DFT results

compound; space group; case; method; computed electronic band gap [eV]
MgHgS2; P-4m2, no. 115; uniaxially strained by -1% along [100]; HSE06; 1.96
TaNb5S6; P-31m, no. 162; +3% (0001) biaxial strain, out-of-plane dimension fixed; HSE06; 0.00
K6H4IBr; C2/m, no. 12; -; r2SCAN; 4.08
Sn2AsPS6; R3; -; LAK; 1.65
Ba3SrH4N4; Imm2; -; HSE06; 2.20
Mg2ZnO3; P21/m, no. 11; -; HSE06; 4.96
CaAlNi4; F-43m, no. 216; -; LAK; 0.00
TiNiSi2; P4/nmm, no. 129; -; LDA; 0.00